Formula  Space group  System  Method  Remark  Result
monoclinic HfO2  P21/c  Ba on Hf's site next to Nb on Hf's site, charge -2, spin 1/2, about C1 symmetry, nucleus: O with 1 Hf at 1.99 Å, 1 Nb at 1.99 Å and 1 Ba at 2.55 Å, 1.99 Å from the atom with the most spin  HSE06  the sign means little, as η is near 1  quadrupole coupling eQVzz/h of ¹⁷O -2.17 MHz; field-gradient asymmetry η 0.98
alpha-Al2O3  R-3c  N on O's site next to Si on Al's site, charge +1, spin 1/2, about C1 symmetry, nucleus: O with 1 Si at 1.77 Å and 3 Al at 1.91 to 2.09 Å, 2.7 Å from the atom with the most spin  r2SCAN on HSE06 geometries  -  quadrupole coupling eQVzz/h of ¹⁷O -3.79 MHz; net spin on the atom (in its Voronoi cell) 0.017 electrons